Computed values

Within r2SCAN, Ho3NSe3 (C2/c) is found to have a second-order elastic constant C11 of 145 GPa, a second-order elastic constant C12 of 47.2 GPa, a second-order elastic constant C13 of 30.1 GPa, a second-order elastic constant C22 of 112 GPa, a second-order elastic constant C23 of 32.7 GPa and a second-order elastic constant C33 of 149 GPa.